Simulation summary

[PBEsol ΔSCF on r²SCAN+rVV10 geometries] hydroxylated monoclinic HfO2(-111), with 2.3 terminal OH and 2.3 bridging OH per nm², F atom (bonded to Hf of the surface) of intact adsorbed ClF3, coverage 0.76 per nm² (remark: not checked against measurements; partly dissociated, with a bond stretched by over 18%; at best metastable, as a reacted form is lower; less sure, as electrons probably drifted into a level that the hole pulls down): E_B(F 1s) − E_B(F 1s of gaseous ClF3, site bonded to Cl at 1.71 Å) = -2.94 eV
[RPBE ΔSCF on r²SCAN+rVV10 geometries] clean Mo(110), F atom (bonded to Si) of intact adsorbed SiF4, at a coverage of 0.89/nm² (remark: not checked against measurements; at best metastable, as a reacted form is lower): ΔBE(F 1s) vs. F bonded to Si in SiF4(g) (adsorbate-free surface work function Φ added) = -4.06 eV
[PBEsol ΔSCF on r²SCAN+rVV10 geometries] Si(100)-(2×1) with the dangling bond of every dimer atom saturated by one Cl, F atom (in F4Hf; bonded to Hf; one of 3 alike) of reacted HfF4 (turned into ClF4Hf (with Cl from the slab, on Si)), at a coverage of 0.85/nm² (remark: not checked against measurements; other products may be lower): F 1s core-electron binding energy shift (ΔCEBE) relative to F bound to Hf in an isolated HfF4 molecule = -2.37 eV
[RPBE ΔSCF on r²SCAN+rVV10 geometries] clean NiAl(110), F atom (in F5W; bonded to W, and to Al of the surface; F-W 2.07 Å, F-surface Al 1.87 Å; one of 2 alike) of reacted WF6 (split into F5W (on Al and Ni) and F (on Al)), at a coverage of 1.08/nm² (remark: not checked against measurements; other products may be lower): ΔBE(F 1s) vs. F bonded to W in WF6(g) (adsorbate-free surface work function Φ added) = -3.27 eV
[PBEsol ΔSCF on r²SCAN+rVV10 geometries] α-cristobalite SiO2(101) with 4.9 single silanols per nm², F atom (in ClF2; bonded to Cl; F-Cl 1.64 Å) of reacted ClF3 (split into ClF2HO (with OH from the slab, with no bond to the surface) and F (on Si)), coverage 0.61 per nm² (remark: not checked against measurements; other products may be lower; less sure, as electrons probably drifted into a level that the hole pulls down): F 1s binding energy shift relative to the average over inequivalent F atoms bonded to Cl in gas-phase ClF3 = -0.95 eV
[PBEsol ΔSCF on r²SCAN+rVV10 geometries] bare NiSi(010), in the setting Pnma, whose b is the shortest axis, F atom (bonded to Si of the surface) of reacted SiF2 (split into FSi (on Ni and Si) and F (on Si)), coverage 0.89 per nm² (remark: not checked against measurements; the thin slab distorts; the surface is metastable, as it has a lower form; other products may be lower): ΔBE(F 1s) vs. F bonded to Si in SiF2(g) (adsorbate-free surface work function Φ added) = -3.41 eV
[r²SCAN ΔSCF] Si2N2O (Cmc21), F on O's site next to F on O's site, charge 0, atom: F with 1 Si at 1.75 Å, part of the defect (remark: such values missed their lab check, which had only other elements): F 1s XPS chemical shift vs. F on the O site (q = +1) = -5.08 eV, F 1s initial-state CLS vs. F_O (q = +1) = -4.70 eV, final-state contribution to the F 1s core-level shift relative to F on the O site in charge state +1 = -0.38 eV
[HSE06 ΔSCF on r²SCAN+rVV10 geometries] β-Si3N4(0001) (6.0 NH2/nm², 6.0 NH/nm²), F atom (bonded to C; 1.7 Å above the adsorbate-free surface's top heavy atom; one of 3 alike) of intact adsorbed hexafluoroacetylacetone (enol), at a coverage of 0.67/nm² (remark: not checked against measurements; at best metastable, as a reacted form is lower): F 1s binding energy shift relative to F bonded to C in gas-phase hexafluoroacetylacetone (1.34 Å from its heavy neighbor) = -2.73 eV
[PBEsol ΔSCF on r²SCAN geometries] sapphire (aluminium oxide), vacancy–F complex (Va_Al–F_O), charge -2, atom: F with 3 Al at 1.87 to 2.09 Å, part of the defect (remark: such values missed their lab check, which had only other elements): F 1s XPS chemical shift vs. F on the O site (q = +1) = -1.34 eV
[PBEsol ΔSCF on r²SCAN+rVV10 geometries] TiN(111) covered by 2/3 ML O + 1/3 ML OH, both on the N sites that continue the bulk lattice, F atom (bonded to Ti of the surface) of adsorbed atomic F, at a coverage of 1.08/nm² (remark: not checked against measurements; an idealized termination; a bond of the surface opens; the hole is probably overscreened in this small cell): ΔBE(F 1s) vs. F bonded to H in HF(g) (adsorbate-free surface work function Φ added) = -5.51 eV
[PBEsol ΔSCF on r²SCAN+rVV10 geometries] bare amorphous InGaZnO4, F atom (bonded to C; F-C 1.33 Å; one of 3 alike) of intact adsorbed hexafluoroacetylacetone (enol), coverage 0.86 per nm² (remark: not checked against measurements; one small patch, and a learned potential made the glass; at best metastable, as a reacted form is lower; a bond of the surface opens): F 1s binding energy shift relative to F bonded to C in gas-phase hexafluoroacetylacetone (1.34 Å from its heavy neighbor) = -0.35 eV
[r²SCAN ΔSCF] alpha-quartz germanium oxide (P3121, no. 152), F substitutional on O, charge -1, atom: F with 1 Ge at 1.88 Å, part of the defect (remark: such values missed their lab check, which had only other elements): F 1s XPS chemical shift vs. F on the O site (q = +1) = -5.04 eV, F 1s initial-state CLS vs. F_O (q = +1) = -4.83 eV, final-state contribution to the F 1s core-level shift relative to F on the O site in charge state +1 = -0.21 eV
[r²SCAN ΔSCF on r²SCAN+rVV10 geometries] clean, distorted cubic TaN(100) surface, F atom (in C4F6; bonded to C; F-C 1.29 Å; one of 2 alike) of reacted octafluorocyclobutane (split into C4F6 (on Ta) and 2 × F (on Ta)), at a coverage of 0.65/nm² (remark: not checked against measurements; the thin slab distorts; the surface is metastable, as it has a lower form; the slab is probably too thin, so it may be 0.4 eV off; other products may be lower): ΔBE(F 1s) vs. F bonded to C in C4F8(g) (adsorbate-free surface work function Φ added) = -2.20 eV, F 1s XPS shift due to initial-state effects, relative to C-bound F in C4F8 vapor, after adding the work function of the surface without adsorbate = 0.18 eV, electronic relaxation part of the work-function-corrected fluorine 1s XPS shift vs. F attached to C in C4F8 vapour (Φ of the adsorbate-free surface added) = -2.38 eV
[RPBE ΔSCF on r²SCAN+rVV10 geometries] clean (001)-oriented C54 TiSi2 surface, F atom (bonded to Si and Ti of the surface; one of 2 alike) of reacted octafluorocyclobutane (split into F (on Ti), C4F5 (on Ti) and 2 × F (on Si and Ti)), at a coverage of 0.64/nm² (remark: not checked against measurements; the thin slab distorts; the surface is metastable, as it has a lower form; other products may be lower): ΔBE(F 1s) vs. F bonded to C in C4F8(g) (adsorbate-free surface work function Φ added) = -5.75 eV
[PBEsol ΔSCF on r²SCAN+rVV10 geometries] clean Si-Co-Si trilayer-terminated CoSi2(111), F atom (in F4Mo; bonded to Mo, and to Si of the surface) of reacted MoF6 (split into F4Mo (on Co and Si) and 2 × F (on Si)), at a coverage of 0.91/nm² (remark: not checked against measurements; other products may be lower): ΔBE(F 1s) vs. F bonded to Mo in MoF6(g) (adsorbate-free surface work function Φ added) = -2.27 eV
[PBEsol ΔSCF on r²SCAN+rVV10 geometries] clean RuAl(110), F atom (bonded to N; one of 3 alike) of intact adsorbed NF3, at a coverage of 1.00/nm² (remark: not checked against measurements; at best metastable, as a reacted form is lower): ΔBE(F 1s) vs. F bonded to N in NF3(g) (adsorbate-free surface work function Φ added) = -4.78 eV
[RPBE ΔSCF on r²SCAN+rVV10 geometries] bare Cu(111), F atom (bonded to 3 Cu of the surface; one of 3 alike) of reacted BrF3 (split into Br (on Cu) and 3 × F (on Cu)), coverage 1.14 per nm² (remark: not checked against measurements; other products may be lower): F 1s CLS w.r.t. site-averaged Br-bound F in BrF3(g) (adsorbate-free surface WF added) = -4.75 eV
[PBEsol ΔSCF on r²SCAN+rVV10 geometries] O-covered Ir(111) (0.25 ML, fcc sites, 2×2), F atom (bonded to Si; one of 2 alike) of intact adsorbed SiF2, at a coverage of 0.98/nm² (remark: not checked against measurements; a bond of the surface opens): ΔBE(F 1s) vs. F bonded to Si in SiF2(g) (adsorbate-free surface work function Φ added) = -2.67 eV
[r²SCAN ΔSCF] baddeleyite (zirconium oxide), Ge–F complex (Ge_Zr–F_O), charge -1, on the O site with 3 Zr at 2.05 to 2.16 Å, atom: F with 2 Zr at 2.08 to 2.21 Å, 1 Ge at 2.38 Å and 1 O at 2.47 Å, part of the defect (remark: such values missed their lab check, which had only other elements): F 1s XPS chemical shift vs. F on the O site (q = +1) = -1.22 eV, F 1s initial-state CLS vs. F_O (q = +1) = -0.99 eV, final-state contribution to the F 1s core-level shift relative to F on the O site in charge state +1 = -0.23 eV
[r²SCAN ΔSCF] germanium, F–Sn complex (F_i–Sn_Ge), at the measured lattice, charge -1, atom: F with 1 Sn at 2.33 Å and 9 Ge at 2.47 to 2.94 Å, part of the defect (remark: such values missed their lab check, which had only other elements; one k-point can split like atoms by about 0.3 eV): ΔE_B(F 1s) relative to F_i (q = -1) = 0.18 eV, initial-state term of ΔE_B(F 1s) (reference: interstitial F, defect charge -1) = 0.11 eV, final-state contribution to the F 1s core-level shift relative to interstitial F in charge state -1 = 0.07 eV
[HSE06 ΔSCF on r²SCAN geometries] fluorite calcium fluoride, vacant Ca site, charge -2, atom: F with 3 Ca at 2.25 Å, 2.6 Å from the defect (remark: such values missed their lab check, which had only other elements): ΔBE(F 1s) vs. defect-free bulk = -1.65 eV
[PBEsol ΔSCF on r²SCAN+rVV10 geometries] Si0.5Ge0.5(100)-(2×1), with one H on each dimer atom, F atom (bonded to Si of the surface) of reacted XeF2 (split into Xe (with no bond to the surface), F (on Si) and F (on Ge)), coverage 0.82 per nm² (remark: not checked against measurements; one random arrangement of the alloy; other products may be lower): F 1s core-electron binding energy shift (ΔCEBE) relative to F bound to Xe in an isolated XeF2 molecule = -1.06 eV
[PBEsol ΔSCF on r²SCAN+rVV10 geometries] clean Ru(0001), F atom (in F3S; bonded to S; F-S 1.63 Å; one of 2 alike) of reacted SF4 (split into F3S (on Ru) and F (on Ru)), at a coverage of 0.99/nm² (remark: not checked against measurements; other products may be lower): F 1s CLS w.r.t. site-averaged S-bound F in SF4(g) (adsorbate-free surface WF added) = -3.98 eV
[r²SCAN ΔSCF on r²SCAN+rVV10 geometries] clean W(110), F atom (bonded to 2 W of the surface) of reacted SF6 (split into FS (on W) and 5 × F (on W)), at a coverage of 0.88/nm² (remark: not checked against measurements; other products may be lower): ΔBE(F 1s) vs. F bonded to S in SF6(g) (adsorbate-free surface work function Φ added) = -5.51 eV, F 1s XPS shift due to initial-state effects, relative to S-bound F in SF6 vapor, after adding the work function of the surface without adsorbate = -1.31 eV, electronic relaxation part of the work-function-corrected fluorine 1s XPS shift vs. F attached to S in SF6 vapour (Φ of the adsorbate-free surface added) = -4.20 eV
[PBEsol ΔSCF on r²SCAN+rVV10 geometries] clean Rh(111), F atom (bonded to Ti, and to Rh of the surface; one of 3 alike) of intact adsorbed TiF4, at a coverage of 1.01/nm² (remark: not checked against measurements): ΔBE(F 1s) vs. F bonded to Ti in TiF4(g) (adsorbate-free surface work function Φ added) = -4.04 eV